We ran r2SCAN+rVV10 on neutral antisite S on the Se sublattice (next to 3 W) in WTaS₂Se₂ [P3m1, trigonal] (24-atom cell, from the pure elements) (remark: doubtful: it includes the strain energy of another functional's geometry) and found that its ΔE_f is -0.5 eV.
We ran MACE-MPA-0 (machine-learned potential) on neutral interstitial As in In₆PAs₂Sb₃ [Cm, monoclinic] (24-atom cell, from the pure elements) and found that its ΔE_f is 1.6 eV.
We ran r2SCAN on neutral antisite As on the P sublattice (site 3 of 4) in Al₇GaP₄As₄ [P1, triclinic] (32-atom cell, from the pure elements) and found that its ΔE_f is 0.2 eV.
When a neutral Nb-site vacancy (site 2 of 2) in Nb₄TaC₅ [R-3m, rhombohedral] (40-atom cell, from the pure elements) is calculated with r2SCAN+SOC, the ΔE_f is 4.7 eV.
When a neutral Ge-site vacancy (site 1 of 2) in Ge₂Si₅ [I-4m2, tetragonal] (70-atom cell, Ge-rich) is calculated with PBEsol, the ΔE_f is 2.9 eV.
We ran MS-B86bl on a neutral La-site vacancy in Al₂LaSi₂ [P-3m1, trigonal] (45-atom cell, from the pure elements) (remark: doubtful: it includes the strain energy of another functional's geometry) and found that its ΔE_f is 3.3 eV.
We ran r2SCAN on a neutral Mg-on-Pt antisite in Mg8Pt2Bi3 [Cmmm] (26-atom cell, from the pure elements) and found that its ΔE_f is 3.4 eV.
We ran HSE06 on a neutral La-site vacancy in LaCaPTe [R3m, rhombohedral] (28-atom cell, from the pure elements) (remark: doubtful: it includes the strain energy of another functional's geometry) and found that its ΔE_f is 8.0 eV.